VMnS4 (P2/m) was studied in r2SCAN with spin–orbit coupling, where its m_orb(Mn) for M ∥ [1 0 −0.08] equals 0.002 μ_B, its m_orb(V) for M ∥ [1 0 −0.08] equals -0.020 μ_B and its μ_orb of Mn (spins ∥ b) equals 0.002 μ_B.